Simulation summary

- Ga4AlSb5 (space group Imm2, #44): DFT-HSE06 calculated E_g^dir 1.11 eV, bandgap calculated with spin–orbit coupling (SOC) 0.87 eV [experiment: Al0.2Ga0.8Sb (alloy, F-43m): band gap 0.94 eV (300 K, cast ingot, p-type 8.6e17 to 2.8e18 cm-3, optical)]
- CuMg2GaTe4 (space group I-42m): DFT-HSE06 calculated E_g^dir 1.94 eV